DFT results

With PW91, we obtain for an atomically thin sheet of SnPbF8 an electron affinity of 7.9 eV.